Calculated properties

monoclinic Cs2O6S3 (C2/c, monoclinic) by hybrid DFT (HSE06) -> computed smallest valence-to-conduction band separation at the same k-point 5.48 eV
rhombohedral S3TaTeTl3 (R3m, rhombohedral) by r2SCAN+rVV10 -> computed smallest valence-to-conduction band separation at the same k-point 1.90 eV
CaGa2N2 (P-6m2) by hybrid DFT (HSE06) -> computed smallest valence-to-conduction band separation at the same k-point 2.18 eV, calculated density 5.24 g/cc, decomposition energy ΔE_d (compound minus competing phases) 44 meV per atom
monoclinic BeC2N4Zn (Cm, monoclinic) by DFT (r2SCAN) -> computed smallest valence-to-conduction band separation at the same k-point 4.01 eV
monoclinic F6KLuRb2 by hybrid DFT (HSE06) -> computed smallest valence-to-conduction band separation at the same k-point 8.47 eV
orthorhombic AgF4Li (Ibam, orthorhombic) by DFT (r2SCAN) -> computed smallest valence-to-conduction band separation at the same k-point 1.86 eV
Zr(HPO4)2 (I41cd) by DFT (r2SCAN) -> computed smallest valence-to-conduction band separation at the same k-point 5.24 eV
Cd2PbP2 (P-3m1) by hybrid DFT (HSE06) -> computed smallest valence-to-conduction band separation at the same k-point 0.49 eV
rhombohedral B2In2O6Zr (R-3, rhombohedral) by hybrid DFT (HSE06) -> computed smallest valence-to-conduction band separation at the same k-point 3.64 eV, calculated density 4.15 g/cc, decomposition energy ΔE_d (compound minus competing phases) 69 meV per atom
Tl2SnS2 (Fddd) by hybrid DFT (HSE06) -> computed smallest valence-to-conduction band separation at the same k-point 0.57 eV, computed E_g (with SOC) 0.25 eV
tetragonal BeGa2Te4 (I-4, tetragonal) by r2SCAN+rVV10 -> computed smallest valence-to-conduction band separation at the same k-point 1.47 eV
rhombohedral Mo3Na2O12Ti (R3, rhombohedral) by DFT (r2SCAN) -> computed smallest valence-to-conduction band separation at the same k-point 2.38 eV
cubic Br2Hg3Te2 (I213, cubic) by hybrid DFT (HSE06) -> computed smallest valence-to-conduction band separation at the same k-point 2.66 eV [expt.: band gap 2.7 eV (cubic)]
orthorhombic BrScTe (Pmmn, orthorhombic) by hybrid DFT (HSE06) -> computed smallest valence-to-conduction band separation at the same k-point 1.39 eV
zircon-type lutetium orthovanadate by hybrid DFT (HSE06) -> computed smallest valence-to-conduction band separation at the same k-point 4.48 eV [expt.: band gap 3.8 eV (single crystal)]
rhombohedral Cs4MgP2 (R-3m, rhombohedral) by hybrid DFT (HSE06) -> computed smallest valence-to-conduction band separation at the same k-point 1.50 eV
tetragonal Ag2As3Li7 (I-4m2, tetragonal) by hybrid DFT (HSE06) -> computed smallest valence-to-conduction band separation at the same k-point 1.12 eV, calculated density 4.49 g/cc, decomposition energy ΔE_d (compound minus competing phases) 26 meV per atom
orthorhombic CLiLu (Pnma, orthorhombic) by r2SCAN+D4 -> computed smallest valence-to-conduction band separation at the same k-point 0.97 eV
CsZnSb (P63/mmc) by hybrid DFT (HSE06) -> computed smallest valence-to-conduction band separation at the same k-point 1.23 eV
orthorhombic LaScSe3 (Pnma, orthorhombic) by hybrid DFT (HSE06) -> computed smallest valence-to-conduction band separation at the same k-point 2.26 eV
tetragonal LiTe2Tl (I-42d, tetragonal) by hybrid DFT (HSE06) -> computed smallest valence-to-conduction band separation at the same k-point 1.43 eV
spinel cadmium aluminate by hybrid DFT (HSE06) -> computed smallest valence-to-conduction band separation at the same k-point 4.50 eV, calculated density 5.22 g/cc, decomposition energy ΔE_d (compound minus competing phases) 10 meV per atom
cubic FHNa6Se2 (Fm-3m, cubic) by hybrid DFT (HSE06) -> computed smallest valence-to-conduction band separation at the same k-point 4.39 eV
rhombohedral AlB2GaO6 (R-3, rhombohedral) by hybrid DFT (HSE06) -> computed smallest valence-to-conduction band separation at the same k-point 7.06 eV